Calculated properties

Pd2AuCuSn4 in No. 149 by r2SCAN → calculated bandgap 0.00 eV
RbAu2PSe4 in No. 23, (001) plane strained biaxially by +1.5% by r²SCAN+SOC → conduction-band effective mass 0.80 m₀
Mo4Pt5Pd in No. 123 by MS1 (remark: doubtful: it includes the strain energy of another functional's geometry) → E_form -0.33 eV atom⁻¹
Co4AgTi5 in P4/mmm by EAM (force field) (remark: doubtful: it relaxed to a cell whose proportions differ from the given one's by over 8%) → single-crystal elastic constant C44 79.06 GPa, Poisson's ratio from the Hill-averaged bulk and shear moduli 0.360, polycrystalline P-wave velocity 5.291 km/s, aggregate shear-wave velocity V_S 2.474 km/s, Debye temperature (elastic) 336.9 K
URh2Ge2 in No. 139, +1.6% uniaxial deformation along [100] by PBEsol+SOC → D(E) averaged from about 0.4 eV below to about 0.4 eV above E_F 1.391 states/eV per atom, maximum spin magnetic moment on a single atom 1.598 Bohr magnetons, maximum on-site orbital magnetic moment (absolute value) 2.676 Bohr magnetons
cubic perovskite SrVO3, under +2.25% shear between [110] and [001] by rMS-RPBEl → D(E) averaged from about 0.2 eV below to about 0.2 eV above E_F 0.299 states/eV per atom, spin polarization near the Fermi level 96.45 %, maximum spin magnetic moment on a single atom 1.037 Bohr magnetons, total energy per atom referenced to zero strain 2.044 meV/atom, shear stress 2.530 GPa
FePt4Zn in P4/mmm, -4.5% biaxial strain in the (001) plane, other dimensions held by LDA (remark: doubtful) → MAE (positive for easy axis) 0.776 meV/atom, MAE per unit volume (positive for easy-axis anisotropy) 9.898 MJ/m³
Y2Cu4Bi5 in No. 139 by HSE06 → D(E) averaged from about 0.4 eV below to about 0.4 eV above E_F 0.286 states/eV per atom
NbAu4 in I4/m by PBEsol → wavenumber of the lowest-lying optical phonon at the Brillouin zone centre (negative if imaginary) 82.61 cm^-1
VSnSe3Te in No. 8 by r²SCAN+D3(BJ) → avg. NN distance at the Sn site (6 neighbors) 2.782 Å
HfSnS2Te2 in No. 164, (0001) plane strained biaxially by +2% by HSE06+D3(BJ) → calculated bandgap 0.00 eV
BeAg2HfS4 in No. 121 by PBEsol → wavenumber of the lowest-lying optical phonon at the Brillouin zone centre (negative if imaginary) 37.45 cm^-1